Computed values

| formula | symmetry | case | method | remark | bulk modulus [GPa] | expt. |
|---|---|---|---|---|---|---|
| Ba3Mg2Cu2As4 | P-3m1 | - | r2SCAN | - | 54 | - |
| CuNi | Pmma | - | HSE06 | doubtful: a missing or small moment may come from starting with too little spin, or none | 166 | - |
| CaCu | Pm-3m, cubic | - | PBEsol | - | 43 | - |
| FeNi4Zn2Sn | P4/mmm | - | LDA | not the ground state | 188 | - |
| Cd<sub>4</sub>STe<sub>3</sub> | P3m1, trigonal | - | r2SCAN | - | 44 | - |
| BaCa<sub>3</sub>S<sub>4</sub> | Cmmm, orthorhombic | - | HSE06 | - | 55 | - |
| Fe<sub>2</sub>Au<sub>5</sub>Si | Pbam, orthorhombic | with the lattice vectors of Fe<sub>2</sub>Rh<sub>5</sub>Si | MACE-MPA-0 (machine-learned potential) | - | 284 | - |
| Pb<sub>5</sub>Sn<sub>3</sub> | P4/mmm, tetragonal | - | PET-OMat-S (machine-learned potential) | - | 38 | - |
| GaAlAs<sub>2</sub> | C2/m, monoclinic | with the lattice vectors of GaAlP<sub>2</sub> | PBEsol | - | 109 | - |
| NaHg<sub>2</sub>GaS<sub>4</sub> | Ama2, orthorhombic | - | PET-OMat-S (machine-learned potential) | - | 44 | - |
| MgCd<sub>2</sub>HgTe<sub>4</sub> | P3m1, trigonal | - | r2SCAN | - | 40 | - |
| Au9Li | Pmmm | - | PET-MAD-S 1.6 (machine-learned potential) | - | 109 | - |
| BaYCuTe<sub>2</sub>Se | Cmc2<sub>1</sub>, orthorhombic | - | PET-OMat-S (machine-learned potential) | - | 36 | - |
| SrCd<sub>2</sub>N<sub>2</sub> | P-3m1, trigonal | - | PET-MAD-S 1.6 (machine-learned potential) | - | 95 | - |
| Cd<sub>3</sub>Hg<sub>2</sub>ZnTe<sub>6</sub> | Cm, monoclinic | - | PET-MAD-S 1.6 (machine-learned potential) | - | 40 | - |
| Ir<sub>21</sub>B<sub>6</sub>Sn<sub>2</sub> | Fm-3m, cubic | - | MACE-MPA-0 (machine-learned potential) | - | 315 | - |
| Co4Pt3Ni | Immm | - | SevenNet-l3i5 (machine-learned potential) | - | 256 | - |
| Sc<sub>2</sub>TeS | P4/mmm, tetragonal | - | PBEsol | - | 83 | - |
| rutile tin dioxide | P4<sub>2</sub>/mnm, tetragonal | - | PBEsol | - | 190 | bulk modulus = 200 GPa (cassiterite, isothermal) |
| Ru3Ge | Pm-3m | - | PBEsol | - | 274 | - |
| Bi<sub>2</sub>STeH<sub>2</sub> | P-3m1, trigonal | - | SevenNet-l3i5 (machine-learned potential) | - | 82 | - |
| YCd<sub>4</sub> | Pmma, orthorhombic | - | r2SCAN | - | 61 | - |
| Bi<sub>2</sub>SbSe<sub>4</sub> | Imma, orthorhombic | - | PBEsol | - | 46 | - |
| YTiPd6 | Pmm2 | - | SevenNet-l3i5 (machine-learned potential) | - | 148 | - |
| Mo<sub>3</sub>Ir<sub>2</sub>NiSi<sub>3</sub> | P3m1, trigonal | with the lattice vectors of Mo<sub>3</sub>Co<sub>2</sub>NiSi<sub>3</sub> | PET-OMat-S (machine-learned potential) | - | 299 | - |
| VMnCoPt | Pmmm, orthorhombic | - | SevenNet-0 (machine-learned potential) | doubtful: it relaxed to a cell whose proportions differ from the given one's by over 8% | 159 | - |
| Rh<sub>3</sub>Co<sub>2</sub> | Cmmm, orthorhombic | - | r2SCAN | doubtful | 226 | - |
| Mg<sub>4</sub>La<sub>4</sub>CdAg<sub>3</sub>In<sub>4</sub> | P-43m, cubic | - | PET-OMat-S (machine-learned potential) | - | 50 | - |
| CsRb<sub>3</sub>P<sub>2</sub>F<sub>10</sub> | Pmm2, orthorhombic | - | r2SCAN | - | 20 | - |
| Pd<sub>2</sub>AuCuSn<sub>4</sub> | P-31m, trigonal | - | MACE-MPA-0 (machine-learned potential) | - | 81 | - |
| K<sub>2</sub>Mg<sub>2</sub>SbBi | I-4m2, tetragonal | - | MACE-MPA-0 (machine-learned potential) | - | 22 | - |
| BiGaTeO<sub>6</sub> | P312, trigonal | - | HSE06 | - | 152 | - |